Simulation summary

monoclinic hafnia, S_O-v_O associate, first O site 3-coordinate by Hf, mean 2.08 Å, second O site 3-coordinate by Hf, mean 2.08 Å, spin-only moments 1 μB (charge -1) and 0 μB (charge -2)
functional: DD-r2SCAN
remark: it has rearranged away from the named sites; one charge is never the lowest (negative U); such barriers missed their lab check, and real ones can be far lower
classical e⁻ capture barrier (CCD curve crossing, q_initial = -1): 0.00 eV
Marcus barrier for electron capture in charge state -1: 0.00 eV

beta-Si3N4 in P63/m, C on Si's site next to Ge on Si's site, net spin 1 μB at charge -1 and 0 μB at charge -2
functional: HSE
remark: such barriers missed their lab check, and real ones can be far lower
classical e⁻ capture barrier (CCD curve crossing, q_initial = -1): 0.02 eV
Marcus barrier for electron capture in charge state -1: 0.00 eV
Marcus barrier for hole capture in charge state -2: 1.00 eV

ZB indium phosphide, Mo_In defect, total magnetization (μB): 2 for q = +1, 1 for q = 0
functional: HISS
remark: such barriers missed their lab check, and real ones can be far lower
classical e⁻ capture barrier (CCD curve crossing, q_initial = +1): 0.41 eV
Marcus barrier for electron capture in charge state +1: 0.43 eV

hexagonal lanthana, Fe_La defect, total magnetization (μB): 6 for q = +1, 5 for q = 0
functional: DD-r2SCAN
remark: the host also self-traps holes; from an extrapolated curve; such barriers missed their lab check, and real ones can be far lower
hole capture barrier Eb (classical, CCD, initial charge state q = 0): 0.01 eV

4H-silicon carbide in P63mc, Si_C-v_C associate, on two quasi-cubic C lattice sites, total spin moment 1 μB in the -1 charge state and 0 μB in the -2 charge state
functional: HSE
remark: the same atoms are lower as another defect; it has rearranged away from the named sites; the carrier changes its orbital on the way; one vibration describes it poorly; such barriers missed their lab check, and real ones can be far lower
classical e⁻ capture barrier (CCD curve crossing, q_initial = -1): 0.25 eV
Marcus barrier for electron capture in charge state -1: 0.06 eV
Marcus barrier for hole capture in charge state -2: 1.91 eV

InGaZnO4 in P2/m, Li on Zn's site next to N on O's site, with its cations ordered, on the O site with 2 Ga + 2 Zn neighbours at a mean 2.03 Å, net spin 2 μB at charge +2 and 1 μB at charge +1, in a metastable form at charge +1
functional: r²SCAN
remark: one charge is never the lowest (negative U); from an extrapolated curve; such barriers missed their lab check, and real ones can be far lower
classical e⁻ capture barrier (CCD curve crossing, q_initial = +2): 0.01 eV
Marcus barrier for electron capture in charge state +2: 0.02 eV
hole capture barrier Eb (classical, CCD, initial charge state q = +1): 0.23 eV
Marcus barrier for hole capture in charge state +1: 0.21 eV

ordered Hf0.5Zr0.5O2 in Pc, Sr_Hf defect, total magnetization (μB): 1 for q = +1, 0 for q = 0
functional: r²SCAN
remark: the same atoms are lower as another defect; such barriers missed their lab check, and real ones can be far lower
classical e⁻ capture barrier (CCD curve crossing, q_initial = +1): 1.51 eV

ZB gallium arsenide, O_As-H_i associate, total magnetic moment 1 μB for q = +1 and 0 μB for q = 0, metastable configuration at q = 0
functional: HSE
remark: one charge is never the lowest (negative U); it has rearranged away from the named sites; one vibration describes it poorly; such barriers missed their lab check, and real ones can be far lower
classical e⁻ capture barrier (CCD curve crossing, q_initial = +1): 0.30 eV

alpha-aluminum oxide, N_O-v_O associate, total magnetization (μB): 0 for q = +1, 1 for q = 0
functional: DD-r2SCAN
remark: such barriers missed their lab check, and real ones can be far lower
classical e⁻ capture barrier (CCD curve crossing, q_initial = +1): 2.09 eV
Marcus barrier for electron capture in charge state +1: 1.81 eV
hole capture barrier Eb (classical, CCD, initial charge state q = 0): 2.35 eV
Marcus barrier for hole capture in charge state 0: 2.02 eV

monoclinic zirconium dioxide in P21/c, C_O defect, on O bonded to 3 Zr at 2.09 Å on average, magnetization 2 μB per cell at charge +2 and 1 μB per cell at charge +1, not the lowest-energy form at charge +1
functional: HISS
remark: one charge is never the lowest (negative U); the spin is unsure; from an extrapolated curve; such barriers missed their lab check, and real ones can be far lower
classical e⁻ capture barrier (CCD curve crossing, q_initial = +2): 0.49 eV

zinc-blende cadmium telluride, Ge_Cd defect, total magnetization (μB): 1 for q = +1, 0 for q = 0
functional: r²SCAN
remark: such barriers missed their lab check, and real ones can be far lower
classical e⁻ capture barrier (CCD curve crossing, q_initial = +1): 0.15 eV
Marcus barrier for electron capture in charge state +1: 0.17 eV
hole capture barrier Eb (classical, CCD, initial charge state q = 0): 0.10 eV
Marcus barrier for hole capture in charge state 0: 0.07 eV

argutite (germania), Zn_Ge defect, total magnetic moment 2 μB for q = 0 and 1 μB for q = -1, metastable configuration at q = 0
functional: HSE
remark: a real capture probably passes through an excited state; from an extrapolated curve; such barriers missed their lab check, and real ones can be far lower
classical e⁻ capture barrier (CCD curve crossing, q_initial = 0): 2.40 eV
Marcus barrier for electron capture in charge state 0: 1.86 eV
hole capture barrier Eb (classical, CCD, initial charge state q = -1): 0.09 eV
Marcus barrier for hole capture in charge state -1: 0.08 eV

anatase TiO2 in I41/amd, vanadium (V, which isn't a vacancy) on Ti's site, net spin 1 μB at charge 0 and 2 μB at charge -1
functional: HISS
remark: the carrier changes its orbital on the way; from an extrapolated curve; such barriers missed their lab check, and real ones can be far lower
classical e⁻ capture barrier (CCD curve crossing, q_initial = 0): 0.00 eV

rutile tin dioxide in P42/mnm, Rh_Sn defect, total magnetization (μB): 1 for q = 0, 0 for q = -1
functional: r²SCAN
remark: such barriers missed their lab check, and real ones can be far lower
classical e⁻ capture barrier (CCD curve crossing, q_initial = 0): 0.10 eV
Marcus barrier for electron capture in charge state 0: 0.10 eV
hole capture barrier Eb (classical, CCD, initial charge state q = -1): 0.46 eV
Marcus barrier for hole capture in charge state -1: 0.43 eV

BN in F-43m, B on N's site, net spin 2 μB at charge 0 and 1 μB at charge -1
functional: HISS
remark: the spin is unsure; from an extrapolated curve; such barriers missed their lab check, and real ones can be far lower
classical e⁻ capture barrier (CCD curve crossing, q_initial = 0): 2.04 eV
hole capture barrier Eb (classical, CCD, initial charge state q = -1): 1.69 eV

zirconium silicate in I41/amd, v_Zr defect, total magnetization (μB): 1 for q = -3, 0 for q = -4
functional: DD-r2SCAN
remark: one charge is never the lowest (negative U); the carrier changes its orbital on the way; such barriers missed their lab check, and real ones can be far lower
classical e⁻ capture barrier (CCD curve crossing, q_initial = -3): 2.06 eV
Marcus barrier for electron capture in charge state -3: 2.17 eV
Marcus barrier for hole capture in charge state -4: 0.21 eV